compound; space group; theory; formation enthalpy [eV atom⁻¹]
MgZrCuAg; F-43m, No. 216; r²SCAN; -0.1